{"compound": "BiSF", "space_group": "Pnma", "method": "SCAN+rVV10", "ΔH_f [eV/atom]": -1.33}